DFT results

compound; space group; case; method; remark; result; experimental value
monoclinic C8H6AgN3O2; P21/c; -; r2SCAN+rVV10; -; elastic tensor component C46 -2.1 GPa; -
monoclinic Sc2PdGa2 intermetallic; C2/m; -; DFT-r2SCAN; -; "occupation n_4p per Ga atom 2.6; centre of gravity of the occupied Ga 4p states with respect to the Fermi energy -2.31 eV"; -
orthorhombic La2O2(O2); Immm; -; r2SCAN with spin–orbit coupling; -; "magnitude of the valence-band spin splitting 0.00 meV; k-linear spin-splitting coefficient of the valence band 0.00 eV Å; conduction-band spin splitting 0.00 meV; conduction-band spin-splitting coefficient α 0.00 eV Å"; -
La2Pt6GeB; I4mm; -; DFT-r2SCAN; -; calculated VBM–CBM gap 0.0 eV; -
SrMgAu2; Pnma; -; DFT-r2SCAN; -; "plasma frequency 3.65 eV; RMS Fermi velocity 5.36 ×10⁵ m/s; figure of merit ρ_0λ 21.4 ×10⁻¹⁶ Ω m²; plasma frequency along the direction where it is lowest 3.13 eV; plasma frequency along the direction where it is highest 4.22 eV; resistivity scaling figure of merit ρλ for the best axis 16.3 ×10⁻¹⁶ Ω m²"; -
LiGeVO5; P21/m; -; DFT-r2SCAN; -; average electron effective mass 4.90 m0; -
Rh2AuGe; P4/mmm; -; DFT-r2SCAN; -; cell volume per atom 15 Å3/atom; -
La5Ag4Al; P4/mmm; -; DFT-r2SCAN; metallic, and in good metals electrons carry most of the heat; "ratio of bulk modulus to shear modulus 2.67; speed of sound (longitudinal) 3.42 km/s; transverse elastic wave velocity v_t 1.71 km/s; average sound velocity 1.92 km/s; Debye characteristic temperature 189 K; amorphous limit of the lattice thermal conductivity 0.42 W m⁻¹ K⁻¹"; -
monoclinic PtCu3Au4 intermetallic; C2/m; -; DFT-r2SCAN; -; "distance between the nearest copper and gold atoms 2.66 Å; distance between the nearest platinum and copper atoms 2.80 Å"; -
orthorhombic Th3Tl5 intermetallic; Cmcm; -; DFT-r2SCAN; -; "occupation n_6d per Th atom 2.8; centre of gravity of the occupied Th 6d states with respect to the Fermi energy -2.10 eV; occupation n_5f per Th atom 0.4; centre of gravity of the occupied Th 5f states with respect to the Fermi energy -1.24 eV; occupation n_6s per Tl atom 1.3; centre of gravity of the occupied Tl 6s states with respect to the Fermi energy -6.71 eV"; -
tetragonal Ac2CoFeO6 (actinium cobalt iron oxide); P4/mmm; -; r2SCAN+U; -; "distance between the nearest cobalt and oxygen atoms 1.93 Å; distance between the nearest iron and oxygen atoms 1.97 Å; distance between the nearest actinium and oxygen atoms 2.77 Å"; -
triclinic K2CuPu3O12 (potassium copper plutonium oxide); P-1; -; r2SCAN+U; -; "average atomic basin volume of potassium from Bader analysis 21.0 Å3; average atomic basin volume of copper from Bader analysis 10.1 Å3; average atomic basin volume of plutonium from Bader analysis 13.6 Å3; average atomic basin volume of oxygen from Bader analysis 14.9 Å3"; -
orthorhombic Ti2AuC (titanium gold carbide); Cmcm; -; DFT-r2SCAN; -; "average atomic basin volume of titanium from Bader analysis 9.6 Å3; average atomic basin volume of gold from Bader analysis 22.7 Å3; average atomic basin volume of carbon from Bader analysis 13.1 Å3"; -
tetragonal Bi2CrO6 (bismuth chromium oxide); P42/mnm; -; DFT-HSE06; -; calculated VBM–CBM gap 0.1 eV; Bi2CrO6 (phase not stated): band gap 2.05 eV
Sr2AcCoO5; I4/mcm; -; r2SCAN+U; -; ΔE_f -2.7 eV/atom; -
tetragonal NbPt5Zn intermetallic; P4/mmm; -; DFT-r2SCAN; -; "plasma frequency 3.86 eV; RMS Fermi velocity 5.13 ×10⁵ m/s; figure of merit ρ_0λ 19.9 ×10⁻¹⁶ Ω m²; plasma frequency along the direction where it is lowest 2.49 eV; plasma frequency along the direction where it is highest 4.38 eV; resistivity scaling figure of merit ρλ for the best axis 15.4 ×10⁻¹⁶ Ω m²"; -
rhombohedral Y8SiAs4S3; R-3m; -; DFT-r2SCAN; -; N(E_F) 0.22 per eV per atom; -
monoclinic VFe2Pt2 intermetallic; C2/m; -; DFT-r2SCAN; -; calculated band gap with SOC 0.00 eV; -
Ni2RhCu; I4/mmm; -; DFT-r2SCAN; -; "average atomic basin volume of nickel from Bader analysis 10.7 Å3; average atomic basin volume of rhodium from Bader analysis 14.7 Å3; average atomic basin volume of copper from Bader analysis 10.5 Å3"; -
orthorhombic Sc3HfIn4 intermetallic; Pmma; -; DFT-r2SCAN; -; "mean atoms-in-molecules (AIM) charge on Sc 1.24 e; mean atoms-in-molecules (AIM) charge on Hf 0.66 e; mean atoms-in-molecules (AIM) charge on In -1.09 e"; -
orthorhombic LaNpF6 (lanthanum neptunium fluoride); Imm2; -; DFT-r2SCAN; -; cell volume per atom 14 Å3/atom; -
tetragonal Ba2Ag3Ga4Al intermetallic; P-4m2; -; DFT-r2SCAN; -; "occupation n_4p per Ga atom 2.5; centre of gravity of the occupied Ga 4p states with respect to the Fermi energy -2.28 eV; occupation n_3p per Al atom 2.3; centre of gravity of the occupied Al 3p states with respect to the Fermi energy -3.13 eV"; -
monoclinic Sr3Ni2Ge4 (strontium nickel germanide); C2/m; -; DFT-r2SCAN; -; "ε″ (interband, 3 eV) 11; ε″ (interband, 5 eV) 6.2"; -
ScAg4Sn; P6/mmm; -; DFT-r2SCAN; -; "d_NN(Ag–Ag) 2.77 Å; distance between the nearest scandium and tin atoms 2.92 Å"; -
tetragonal SrCu2(BO3)2; I4/mcm; -; r2SCAN+U; -; calculated direct band gap 2.28 eV; -
tetragonal Zn2NF; I-42d; -; DFT-r2SCAN; -; "V_zz at the Zn nucleus -17.3 ×10²¹ V/m²; EFG asymmetry parameter η at the Zn site 0.33; abs(C_Q) for Zn 51.0 MHz; max. NQR freq. (Zn) 15.0 MHz; V_zz at the N nucleus 0.39 ×10²¹ V/m²; EFG asymmetry parameter η at the N site 0.00"; -
PdAgAu; C2/m; -; DFT-r2SCAN; -; "mean atoms-in-molecules (AIM) charge on Pd -0.02 e; mean atoms-in-molecules (AIM) charge on Ag 0.18 e; mean atoms-in-molecules (AIM) charge on Au -0.16 e"; -
orthorhombic TiSnSb (titanium tin antimonide); Fddd; recoil-free γ-ray resonance absorption by tin-119; DFT-r2SCAN; -; "Sn isomer shift relative to CaSnO3 or SnO2 2.28 mm/s; quadrupole splitting ΔE_Q of Sn 2.56 mm/s; V_zz at the Sn nucleus -30.2 ×10²¹ V/m²; EFG asymmetry parameter η at the Sn site 0.38"; -
monoclinic LaZnFe2O6 (lanthanum zinc iron oxide); Pm; -; r2SCAN+U shifted to the HSE06 gap; -; "calculated absorption edge offset above E_g 0.32 eV; E_onset (direct absorption, α = 10/μm) 1.23 eV; absorption coefficient at 589 nm from direct transitions 20 per μm; theoretical maximum power conversion efficiency of a 0.5 μm thick solar cell from direct absorption 21.8 %"; -
cubic Hf3Pt3Sb4 (hafnium platinum antimonide); I-43d; -; DFT-r2SCAN; -; calculated spin-orbit-corrected direct band-gap energy 1.13 eV; -
YScPdAg; F-43m; -; DFT-r2SCAN; -; "dip position in the reflection spectrum 430 nm; reflectivity at the bottom of the spectral dip 18 %"; -
tetragonal Ba2SmCu3O6 (barium samarium copper oxide); P4/mmm; -; r2SCAN+U; -; "distance between the nearest copper and oxygen atoms 1.81 Å; distance between the nearest samarium and oxygen atoms 2.45 Å; distance between the nearest barium and oxygen atoms 2.79 Å"; -